First-principles data

Compound, Symmetry, System, Functional, Remark, Result, experimental value
BaRhO6Br, P312, -, EV93, doubtful, average ε_∞ 8.435; mean long-wavelength refractive index 2.904, -
α-yttrium disilicate, -, "ε_[001] = +1%, uniaxial", r2SCAN+D3(BJ)-ATM, -, average ε_∞ 3.281; mean long-wavelength refractive index 1.811, "unstrained Y2Si2O7 (phase not stated): refractive index = 1.744 (at 589 nm, greatest principal value)"
CaMg2S3, C2/m, -, DFT (PBEsol), -, average ε_∞ 5.489; mean long-wavelength refractive index 2.343, -
ISbSr2, R-3m, -, DFT (PBEsol), doubtful, average ε_∞ 6.822; mean long-wavelength refractive index 2.612, -
wurtzite cadmium sulfide, P63mc, -, DFT (PBEsol), doubtful, average ε_∞ 6.285; mean long-wavelength refractive index 2.507, "electronic permittivity = 5.4 (wurtzite), refractive index = 2.529 (wurtzite)"
O6PbSr2Zr, Pmna, -, DFT (PBEsol), doubtful, average ε_∞ 5.308; mean long-wavelength refractive index 2.304, -
MgNaSb, P4/nmm, "ε_[110] = +2%, uniaxial", DFT (PBEsol), doubtful, average ε_∞ 9.449; mean long-wavelength refractive index 3.074, -
Al2AsGa2Sb3, C2, -, DFT (PBEsol), doubtful, average ε_∞ 14.92; mean long-wavelength refractive index 3.863, -
NiPt2Si3Zr3, P3m1, -, DFT (PBEsol), doubtful, average ε_∞ 17.74; mean long-wavelength refractive index 4.212, -
GeLiLuNi, F-43m, -, EV93, doubtful, average ε_∞ 22.17; mean long-wavelength refractive index 4.708, -
CsAu (cesium auride), Pm-3m, -, DFT (PBEsol), -, average ε_∞ 6.123; mean long-wavelength refractive index 2.474; optical anisotropy Δn (n_e − n_o) 0.000, -
S4SnTi, I-4, -, DFT (PBEsol), doubtful, average ε_∞ 7.317; mean long-wavelength refractive index 2.705, -